Within HSE06 on r2SCAN geometries, an O atom (bonded to 4 Zn at 1.93 to 1.99 Å) in amorphous indium-zinc oxide (1:3 In:Zn) (quenched, defect-free, sample ID 6) (remark: such values missed their lab check; a learned potential made the glass) is found to have an oxygen-17 quadrupolar coupling C_Q of -1.75 MHz. Within optB86b-vdW on r2SCAN geometries, Os diffusion by exchange with a vacancy in Al$_3$Sc in Pm$\bar{3}$m (Al-site species + V_Al pair, chemical-potential range cut off by elemental precipitation or spontaneous vacancies, stability against other compounds not imposed) (remark: the same calculation in r2SCAN missed its lab check; diffusion in real samples may be far faster) is found to have a diffusion activation energy at the equilibrium vacancy concentration under Al-rich conditions of 3.65 eV and a diffusion activation energy at the equilibrium vacancy concentration under Sc-rich conditions of 3.01 eV. Within RPBE-D3(0) on r2SCAN+rVV10 geometries, one O$_2$ molecule on free-standing graphene with an N_4V_2 defect (a divacancy whose 4 rim atoms are N) (remark: r2SCAN+rVV10 missed its lab check on the few such cases measured; the molecule can also react with the sheet) is found to have a physisorption energy (negative if bound) of -0.107 eV. The reaction Si-H + H2S → Si-SH + H2 of one molecule with one Si-H bond in amorphous H$_{12}$Si$_{108}$ (a-Si:H, 10 at.% H) (at one 1.49 Å bond picked as typical, with the attacked Si bonded to 2 H and 2 Si, and the leaving H to 1 Si, with the molecule beside it, before it reacts) was studied in r2SCAN+rVV10 (remark: a learned potential made the glass), where its d(Si–H) between the attacked and leaving atoms equals 1.48 angstrom, its internuclear distance r between the attacked silicon and the sulfur of the attacking molecule equals 3.48 angstrom, its separation of the migrating hydrogen from the molecule-derived sulfur equals 1.35 angstrom and its r(H···H) between the transferring and leaving atoms equals 2.14 angstrom. Within r2SCAN ΔSCF on r2SCAN+rVV10 geometries, a B atom (in B2H6; bonded to 3 H, and to O of the surface) of reacted B2H6 (rearranged) on hydroxylated wurtzite ZnO(0001) (5.6 bridging OH/nm²) (surface coverage 0.92 nm⁻²) (remark: its lab check passed, but had no case like this; the slab has an unscreened polarization field; the slab's own field lowers the top's lines by roughly 0.2 eV against the substrate's; other products may be lower) is found to have a B 1s core-level binding energy (CLBE, from the surface's pre-adsorption vacuum level, aligned to one measured peak) of 193.60 eV. Within hybrid DFT (HSE06), the W$_\text{Hf}$-Sr$_\text{Hf}$ complex in baddeleyite-type HfO$_2$ (charge -2, spin 1, about C1 symmetry, nucleus: O with 1 W at 1.97 Å, 1 Hf at 2.00 Å and 1 Sr at 2.43 Å, 1.97 Å from the atom with the most spin) is found to have an oxygen-17 hyperfine interaction tensor eigenvalue closest to zero of 1.83 MHz, a ¹⁷O HFC principal value A$_{ii}$ (second largest in magnitude) of -4.64 MHz, an oxygen-17 hyperfine interaction tensor eigenvalue farthest from zero of 5.68 MHz and a core-polarization contribution to the ¹⁷O isotropic hyperfine coupling constant of 1.88 MHz. Within a mean-field microkinetic model on r2SCAN+rVV10//rev-vdW-DF2 (worse than guessing on published processes), thermal ALD of NiAl on Al/Ni-terminated NiAl(110) from Ni(iPr-amd)2, then AlCl3, then H2 (doses: 10 Pa for 2 s then 100 Pa for 10 s then 100 Pa for 10 s, with 5 s purges, iPr-amd: N,N'-diisopropylacetamidinate) (remark: this model missed its lab check; the precursor already loosens a ligand as it lands; the model has no sink for the precursor's carbon, so any that stays limits growth; self-limited growth, off the film's composition, with solid AlN favoured) is found to have a net Al GPC at 300 °C of 1.0 atoms/nm² and a net Ni GPC at 300 °C of 1.6 atoms/nm². Within RPBE on rescaled PBEsol geometries, cleavage through a sheet of Ca on Co sites in the (0001) plane of Co in P6$_3$/mmc (Ca areal density 4.78 nm⁻², i.e. 1 per 4 in-plane primitive cells, uncharged cell, interlayer spacing 1.98 Å at the cut) (remark: not checked against measurements) is found to have a change in work of separation per Ca solute atom vs. the undoped crystal, without surface relaxation of -0.96 eV, a peak tensile stress in unrelaxed cleavage, approximated by the stress at PBEsol's peak-stress opening of 22.3 GPa and a relative change in cohesive strength vs. the pure crystal (estimated at the separation where the PBEsol traction peaks) of -22.8 %. Within ωB97M-V//ωB97X-D3(BJ), gaseous Ni(SiClF2)(tmeda)Cl (tmeda: tetramethylethylenediamine) is found to have a ΔE$_{ST}$ (triplet minus singlet) of 3.9 kJ mol⁻¹. Within ωB97M-V//r2SCAN+rVV10, EtOH adsorbed on InP(100)-(2×2), ending in P dimers with one H each (molecular adsorbate, areal density 0.72 nm⁻²) (remark: not checked against measurements) is found to have an adsorbate binding energy E$_b$ (more negative = stronger binding) of -0.61 eV. the polar Pca2₁ phase of HfO$_2$ with 6.25 cat.% Mg and compensating vacancies on 3.12% of O sites ((111) film with ε$_{xx}$ = ε$_{yy}$ = +2% in the film plane, one Hf$_{30}$Mg$_2$O$_{62}$ SQS supercell, homogeneous reversal, former spacer layers carrying the polarization afterwards and former polar layers acting as spacers) was studied in DFT (PBEsol) (remark: the same calculation in r2SCAN+rVV10 missed its lab check; another path to the same state is lower; real films switch at far lower fields), where its intrinsic coercive field for forward switching, from the steepest slope of the energy path equals 15.9 MV/cm and its intrinsic coercive field from the maximum slope of the switching path, backward equals 10.7 MV/cm. Rh(hfac)(CO)2 adsorbed on Rh(211) precovered with 5.6 NH per nm² (1.78 nm² cell, hfac: hexafluoroacetylacetonate) was studied in optB88-vdW//rev-vdW-DF2 (remark: the same calculation in rev-vdW-DF2 missed its lab check on clean surfaces), where its adsorption energy ΔE$_{ads}$ (exothermic negative) equals -2.64 eV. Within DFT (PBEsol), the band of the bend of OH bonded to Si (mixed with the Si-O stretch of OH bonded to Si; motion of the slab's own bonds; 3 modes per cell) at the reacting site after the step O-SiMe3* + AlMe3 → O-AlMe2* + SiMe4 (earlier: SiMe3(NMe2) binds at O-H and loses NMe2 as HNMe2) on hydroxylated α-cristobalite SiO$_2$(101) (single silanols, 4.9 OH/nm²) (supercell cross-section 1.6 nm²) (remark: not checked against measurements; the product may have lower forms) is found to have an out-of-plane IR intensity per cell of 240 km/mol. Within HISS, defect complex of an oxygen vacancy and an added sulfur atom near the a-Al$_2$O$_3$/a-InGaZnO$_4$ heterointerface (distance from interface 1 into the amorphous InGaZnO$_4$: 0.2 Å) (remark: one site in one model; shallow levels aren't counted; the passivant doesn't stay bonded at the defect; the defect moves or rebonds away from this site; includes a wider rearrangement of the stack; a more oxidized form may be more stable; its depth differs with its charge) is found to have a stable charge state at the a-InGaZnO$_4$ VBM of 6 e. Within PBEsol on HSE06 geometries, an O vacancy (charge 0; 2.8 Å into the amorphous Al2O3 from the interface; nearest its centre are Al at 1.6 Å, Al at 1.7 Å and Al at 2.2 Å) in a stack of Al$_2$O$_3$ film on the Si(001) substrate (remark: atoms' shifts narrowly missed their lab check; one small model of the interface) is found to have an Al 2p ΔBE due to the defect (initial state, single atom, r = 1.6 Å from the defect centre) of 0.19 eV, an Al 2p ΔBE due to the defect (initial state, single atom, r = 1.7 Å from the defect centre) of -0.23 eV, an Al 2p ΔBE due to the defect (initial state, single atom, r = 2.2 Å from the defect centre) of 0.17 eV, an O 1s ΔBE due to the defect (initial state, single atom, r = 2.3 Å from the defect centre) of 0.52 eV, an O 1s ΔBE due to the defect (initial state, single atom, r = 2.4 Å from the defect centre) of 0.45 eV and an O 1s ΔBE due to the defect (initial state, single atom, r = 2.6 Å from the defect centre) of 0.06 eV. Within ωB97M-V with measured sublimation enthalpies, the reaction WCl6(g) + 6 SiH(CH3)3(g) → W(s) + 6 SiCl(CH3)3(g) + 3 H2(g) (remark: this method missed its lab check) is found to have a ΔH$_r$ at 298 K of -6.87 eV. Within hybrid DFT (HSE06), Pt$_\text{Si}$ in HfSiO$_4$ in I4$_1$/amd is found to have a photoluminescence linewidth at 300 K for recombination of a conduction-band electron with the defect in charge state 0 of 0.85 eV. Within DFT (r2SCAN), the N$_\text{O}$-Mg$_\text{Al}$ complex in rhombohedral LaAlO$_3$ in R$\bar{3}$c (net charge +2 e) is found to have a net atomic charge from Bader analysis for one O atom 3.4 Å from the center of the defect of -1.56 e, a net atomic charge from Bader analysis for one O atom 3.6 Å from the center of the defect of -1.52 e, a net atomic charge from Bader analysis for one O atom 4.2 Å from the center of the defect of -1.58 e, a net atomic charge from Bader analysis for one O atom 4.7 Å from the center of the defect of -1.55 e and a net atomic charge from Bader analysis for one O atom 5.4 Å from the center of the defect of -1.55 e. The band of the bend of OH bonded to two Al (the 3rd highest in wavenumber of 3 such; one mode per cell) at the reacting site before the step O-H* + HfCl4 → O-HfCl3* + HCl on a-Al$_2$O$_3$ with 7.2 surface OH sites per nm² (supercell cross-section 1.1 nm²) was studied in r2SCAN+rVV10 (remark: not checked against measurements; one small patch, and a learned potential made the glass; other bonds also changed, which the equation doesn't show; less sure, as it couples to atoms that were held), where its out-of-plane IR intensity per cell equals 0.9 km/mol. Within hybrid DFT (HSE06), near-interface C_O with added H in a-SiO$_2$/a-InGaZnO$_4$ (model 2) (distance from interface 1 into the amorphous InGaZnO$_4$: 6.6 Å) (remark: one site in one model; this method missed its lab check) is found to have a C$\bar{1}$3 isotropic hyperfine constant (A$_{iso}$) on the maximum-spin atom, charge state +2 of 57.5 MHz. The Si$_\text{Hf}$-La$_\text{Zr}$ complex in ordered Hf$_{0.5}$Zr$_{0.5}$O$_2$ in Pc (polar orthorhombic phase, Hf and Zr in alternate (001) planes, charge 0, spin 1/2, about C1 symmetry, nucleus: Zr with 7 O at 2.03 to 2.41 Å, 2.05 Å from the atom with the most spin) was studied in hybrid DFT (HSE06) (remark: a lower, rearranged state exists; the sign means little, as η is near 1), where its ⁹¹Zr quadrupole coupling constant C$_Q$ equals -30.3 MHz and its asymmetry parameter of the electric-field-gradient (EFG) tensor equals 0.98. aqueous [Fe(C4H5O6)(H2O)4]⁺ (octahedral, quintet, ligand bound by 1 alcohol OH and 1 carboxyl O, protonated at alcohol O, carboxyl O and coordinated alcohol O; ligand, in any protonation state: L-tartrate) was studied in B3LYP-D4/C-PCM with no outer waters, where its max. harmonic vib. freq. equals 3834 cm^-1. One Ar atom in non-crystalline Y$_2$O$_3$ (lowest-energy solute site in one amorphous cell, centred 1.41 Å from the nearest atom of the solute-free host, minimum solute–host separation r(Ar–Y) = 2.78 Å) was studied in r2SCAN+rVV10 (remark: not checked against measurements; a learned potential made the glass; bonds of the glass change), where its E$_{sol}$ (vs. free gas, < 0 if bound) equals 1.30 eV and its change in zero-point energy on dissolution equals 0.03 eV. The ligand transfer F* + HI → I* + HF, which hands I to a top In atom (originally bonded to 6 F) on InF$_3$ (01$\bar{1}$2) surface (1.17 nm^2 surface supercell) was studied in rev-vdW-DF2//r2SCAN+rVV10 (remark: r2SCAN+rVV10 missed its lab check on barriers; a more strongly bound state lies off this path), where its effective barrier including desorption, defined as the largest rise from any state to a later state equals 0.41 eV.